Simulation summary

- orthorhombic AlB₃N₄ (space group Pmm2, orthorhombic): GFN1-xTB (tight binding) (remark: doubtful: it relaxed to a cell whose proportions differ from the given one's by over 8%) volume 12 Å³/atom
- tetragonal Cd₄SnSiO₈ (space group I4̄, tetragonal): PBE volume 15 Å³/atom
- cubic perovskite AgMgF₃ (space group Pm3̄m, cubic): PBE volume 13 Å³/atom
- orthorhombic Hf₃Zr₄Sn (space group Pmm2, orthorhombic): PBE volume 23 Å³/atom